DFT results

Calculations on In3GaTeSe3 in Pm with rev-vdW-DF2 (remark: doubtful: the gap is so narrow that the bands may be inverted) yield a hole effective mass (harmonic mean over directions) of 0.076 m₀.